Calculated properties

formula & symmetry & case & observed & theory & computed bandgap [eV] \\
\hline
ZnMgGeSiO6 & R3 & - & - & GW (G₀W₀@PBE) & 5.52 \\
Tl2O & R-3m & - & - & PBE+D3(BJ) & 0.36 \\
SnC & Pnnm & - & - & DFT (PBE) & 0.00 \\
ZnTe & - & - & band gap 2.28 eV (298 K) & DFT (PBEsol) & 1.02 \\
ZnMg3Se2S2 & Cm & - & - & HSE06@PBE & 3.35 \\
BiSbTe3 & R3m & sheet, 1 layer & - & PBE0@PBE & 1.77 \\
fcc Ac(110) surface & - & 5.9-Å-thick slab & - & DFT-LDA & 0.00 \\
Sb2Te2S & - & sheet & - & HSE06+D3(BJ) & 1.00 \\
YAlO3 & R-3c & (11-20) surface, 5.3 Å film & - & WC & 4.15 \\
BiAgPI(11-20) surface & R3m & 6.1-Å-thick slab & - & HSE06 hybrid DFT & 0.00 \\
La10Sn6ICl & P-31m & - & - & r2SCAN+rVV10 & 0.00 \\
CuZnY2 & Fm-3m & - & - & DFT-LDA & 0.00 \\